First-principles data

According to r2SCAN+rVV10, Sr2YScSe4 in P2/m has a volume of 25.5 Å³ per atom. At the r2SCAN+rVV10 level, Br$_{6}$PuTl in R$\bar{3}$, no. 148 shows a volume of 32.8 Å³ per atom. According to r2SCAN, Ga$_{3}$NiRh$_{4}$ in Pmmm, no. 47 has a volume of 13.2 Å³ per atom. At the r2SCAN+rVV10 level, As$_{2}$SbSr$_{2}$ in P4/mbm, no. 127 shows a volume of 27.5 Å³ per atom.